r²SCAN run on LiCu2 (Fd-3m) finished: bulk modulus = 85 GPa
r²SCAN+rVV10 run on NaCuAl2Te4 (P21/m) finished: bulk modulus = 26 GPa
r²SCAN+U run on Ba3Ti3O8 (P-1) finished: bulk modulus = 135 GPa
r²SCAN run on Lu2Al3C3N (P63/mmc) finished: bulk modulus = 176 GPa
r²SCAN run on Ca3Mg6Ge2Si3 (P63/m) finished: bulk modulus = 55 GPa
r²SCAN run on SrTa2Si4O14 (Pc) finished: bulk modulus = 97 GPa
r²SCAN run on ScVIr2Sb2 (I-42d) finished: bulk modulus = 161 GPa
r²SCAN+U run on Tl2VO4 (P21/m) finished: bulk modulus = 52 GPa